Within r²SCAN+rVV10, R-3m SrSn2As2(0001) on P63/m Si3N4(10-10) is found to have a shortest distance across of 2.17 Å and an interface dipole of -1.80 eV.

fluorite CaF₂(111) on rhombohedral ScCl₃(0001) was studied in r²SCAN+rVV10 with HSE06 band edges, where its valence offset (film less substrate) equals -0.98 eV and its conduction offset (film less substrate) equals 3.37 eV.

Within r²SCAN+rVV10, the 2D heterostructure ZrSeS/PtTeSe is found to have a binding energy of 14.15 meV/Å², a spacing of 3.317 Å and an interface dipole of 0.023 eV.

Within r²SCAN+rVV10 with HSE06 band edges, P-3m1 SnS2(0001) on Fm-3m CeO2(111) is found to have a valence offset (film less substrate) of -0.50 eV and a conduction offset (film less substrate) of -1.70 eV.

Within r²SCAN+rVV10, Cu(001) bonded to Sc₂Si₂O₇(110) (thortveitite structure) is found to have a spacing of 1.97 Å.

monoclinic SrBi₂O₄(100) with a hexagonal V₂AlC(10-10) overlayer was studied in r²SCAN+rVV10 with HSE06 band edges (remark: this method failed a lab check: a barrier's change between two metals on one substrate), where its electron barrier equals 0.44 eV and its hole barrier equals 3.09 eV.

Within r²SCAN+rVV10, chalcopyrite AgAlTe₂(103) on tetragonal AgInSe₂(103), coincidence cell 3 (remark: not checked against measurements) is found to have a valence offset (film less substrate) of 0.33 eV and a conduction offset (film less substrate) of 1.57 eV.

Within DFT-r2SCAN, crystalline CuTc on a ZrO₂ substrate, with 2 O/nm² at the interface (remark: a learned potential made the glass; this method failed its lab check) is found to have an effective work function of 4.418 eV.

hexagonal MoTe₂(0001) on spinel ZnAl₂S₄(111) was studied in r²SCAN+rVV10 with HSE06 band edges, where its valence offset (film less substrate) equals 0.17 eV and its conduction offset (film less substrate) equals -2.04 eV.

crystalline NbPt on a HfO₂ substrate, with 7 O/nm² at the interface was studied in r²SCAN with HSE06 band edges (remark: a learned potential made the glass; doubtful), where its hole barrier equals 3.199 eV.

P42/n Hf3Ge(100) on P2/c Lu2WO6(100) was studied in r²SCAN+rVV10 (remark: this method failed a lab check: work of separation), where its work of separation equals 3.20 J/m².

Within r²SCAN with HSE06 band edges, BaSi on Si(001), with segregated As (remark: this method failed its lab check) is found to have an electron barrier of 0.37 eV and a hole barrier of 0.75 eV.

I-42d AgAlSe2(110) on I-42d AgInS2(110), fit 2 was studied in r²SCAN+rVV10 with dielectric-dependent hybrid r²SCAN band edges (remark: not checked against measurements), where its valence offset (film less substrate) equals -0.07 eV and its conduction offset (film less substrate) equals 0.95 eV.

Within DFT-r2SCAN, a film of RhSn on CdZnTe₂(110) is found to have an interface energy of 1.01 J/m².

an InP channel with a Hf₀.₇Al₀.₃O₁.₃₅N₀.₃₄ dielectric was studied in dielectric-dependent PBE0 (remark: a learned potential made the glass; this method failed its lab check), where its computed insulator gap equals 4.899 eV.

Within r²SCAN+rVV10 with HSE06 band edges, cubic IrP₃(100) on tetragonal ZrO₂(001) is found to have a valence offset (film less substrate) of 4.86 eV and a conduction offset (film less substrate) of -0.14 eV.